Calculated properties

Formula; Case; Functional; Remark; Minimum bond distance r_min(Hf–O) [Å]; Longest Hf–O bond length [Å]; Hafnium–fluorine bond length [Å]; Hafnium–hydrogen bond length [Å]; d(Hf–C_ads) [Å]
fluorinated monoclinic HfO2(001), with 7.6 bridging F per nm²; "surface Hf atom (bonded to 4 O, 2 F and H, and to C of the adsorbate; 1.0 Å below the adsorbate-free surface's top heavy atom) beside intact adsorbed ZnEt2, coverage 0.95 per nm²"; r2SCAN+rVV10; "one of several forms of this termination; the surface is metastable, as it has a lower form"; 1.98; 2.28; 2.13; 2.34; 2.64